Computed values

Within PBEsol on HSE06 geometries, a Si_Al-V_Al pair in w-AlN (charge 0, spin 1, about C1 symmetry, nucleus: Al with 4 N at 1.87 to 1.90 Å, 1.87 Å from the atom with the most spin) (remark: the isotropic part lacks core polarization) is found to have a ²⁷Al isotropic hyperfine coupling constant of -11.6 MHz and a ²⁷Al anisotropic hyperfine constant b (A∥ = a + 2b) of 0.40 MHz.
The Be_Al defect in corundum (Al₂O₃) (charge +2, spin 3/2, about C3 symmetry, nucleus: Al with 6 O at 1.83 to 2.00 Å, 1.9 Å from the atom with the most spin, mean of 3 alike) was studied in DD-PBE0 on HSE06 geometries (remark: the isotropic part lacks core polarization), where its ²⁷Al isotropic hyperfine coupling constant equals -8.38 MHz and its ²⁷Al anisotropic hyperfine constant b (A∥ = a + 2b) equals 0.50 MHz.